| compound | symmetry | system | method | remark | E_f [eV] |
|---|---|---|---|---|---|
| rhombohedral NiCuAl3 | R3m | neutral Al vacancy defect (VAl) (next to 6 Al, 3 Cu and 3 Ni), 35-atom supercell, referenced to the pure elements | HSE06 | doubtful: it includes the strain energy of another functional's geometry | 1.61 |
| rhombohedral Mg4Rh2AuCu | R-3m | neutral Rh-on-Cu antisite (RhCu), 32-atom supercell, referenced to the pure elements | WC | doubtful: it includes the strain energy of another functional's geometry | -1.03 |